Q: What does AM05 give for Zn₂CaSb₂ (P-3m1, trigonal) ((0001) biaxial strain, ε = -1%)?
A: The density of states N(E) averaged over approximately EF ± 0.2 eV is 0.032 states/eV per atom.

Task: estimate the DFT-LDA result for half-Heusler BiCoZr.
Answer: conduction-band effective mass 1.59 m_0

Q: What does PBE0@PBE give for AlB₃N₄ (P-4m2, tetragonal)?
A: The calculated direct gap Eg,dir is 5.515 eV.

Q: What does MACE-MPA-0 (machine-learned potential) give for La3YN (Pm-3m)?
A: The volume per atom is 28.6 A^3/atom.

Task: estimate the rev-vdW-DF2 result for AlBN₂ (Cm, monoclinic) ((001) biaxial strain, ε = +1%).
Answer: maximum first-shell bond length around aluminum 1.933 angstrom and strain perpendicular to the (001) plane -0.290 %

Q: What does RPBE give for CdAu (P6₃/mmc, hexagonal) (constrained to the AuSn lattice) (remark: without LO-TO splitting)?
A: The highest optical phonon frequency at Γ is 136 1/cm.

Q: What does PET-OMat-S (machine-learned potential) give for In₂ScYN₄ (I-4m2, tetragonal) (remark: without LO-TO splitting)?
A: The highest optical phonon frequency at Γ is 507 1/cm.

Task: estimate the HSE06@PBE result for sphalerite (ZnS).
Answer: calculated bandgap 3.40 eV
In experiments on it, the band gap is 3.68 eV (cubic, 298 K).